DFT results

Q: What does DFT-r2SCAN give for monoclinic La8RuAu2 (C2/m)?
A: The field gradient Vzz (Ru) is 13.7 ×10²¹ V/m², the field gradient's asymmetry (Ru) is 0.79, the quadrupole coupling size (Ru) is 152 MHz and the highest NQR line (Ru) is 41.6 MHz.

Task: estimate the DFT-r2SCAN result for triclinic SrPd(IO3)4 (P1).
Answer: field gradient Vzz (Sr) 6.06 ×10²¹ V/m², field gradient's asymmetry (Sr) 0.70, quadrupole coupling size (Sr) 44.7 MHz and highest NQR line (Sr) 7.14 MHz